Calculations on Y$_{4}$Mg$_{5}$Ag [#12] with r2SCAN meta-GGA yield a ħω_p (intraband, unscreened) of 3.02 eV, a smallest principal Drude plasma energy ħω_p of 2.56 eV, a lowest plasmon frequency of 4.47 eV, an energy width of the transparent range above the plasmon of 0.00 eV, a plasmonic quality factor −ε$_{1}$/ε$_{2}$ at 633 nm of 0.30 and a solar absorptance of an opaque sample of 40 %.